Ru replacing Al at the coincidence-site interface joining the (111) face of Al3Sc to the N-terminated (000-1) face of wurtzite AlN, most favorable segregation site, 1 solute per 1.16 nm², supercell with 4:13 surface cells, rotation angle 13.9°, in-plane strains in AlN of 3.2% and 3.2% by DFT-r2SCAN (remark: an idealized interface, with no sites tried inside the AlN) => closest Ru-Al separation at the solute atom 2.43 angstrom, closest Ru-Sc separation at the solute atom 2.73 angstrom, Q_Bader(Ru solute) -4.30 e, Ru solute Voronoi volume 14.0 Å³